C9H6AuClN3PS3 (P-1), at 6 GPa by HSE06+D3 -> calculated minimum vertical band gap 3.641 eV, hole effective mass (harmonic mean over directions) 1.325 m₀
C₁₆H₂₀S₂ (P1̄, #2), at a pressure of 2 GPa by rVV10 -> calculated minimum vertical band gap 2.268 eV
Rb₂MgCdF₆ (Fm3̄m, #225), (001)-plane biaxial strain: -2% by DFT-HSE06 -> calculated minimum vertical band gap 7.337 eV, strain energy E_s 6.009 meV/atom, average of the two in-plane principal stresses (tension taken as positive) -2.986 GPa
Ga₂AlB₂As₅ (Cm, #8) by DFT-r2SCAN -> calculated minimum vertical band gap 0.812 eV
Ca₂TiSnPN₃ (Pm, #6) by DFT-HSE06 -> calculated minimum vertical band gap 0.936 eV
Ba₃MoO₆ (C2/m, #12), sheared by +4.5% between the [100] and [010] axes by DFT-HSE06 -> calculated minimum vertical band gap 3.727 eV, hole effective mass (harmonic mean over directions) 1.755 m₀, strain energy E_s 0.993 meV/atom, shear stress τ 0.507 GPa
InAl₃Sb₃As (P3m1, #156) by MS-B86bl (remark: doubtful: the gap is so narrow that the bands may be crossed or inverted) -> calculated minimum vertical band gap 0.028 eV
CO₂ (carbon dioxide) (R3̄m, #166), at a pressure of 1.5 GPa by DD-PBE0 -> calculated minimum vertical band gap 12.76 eV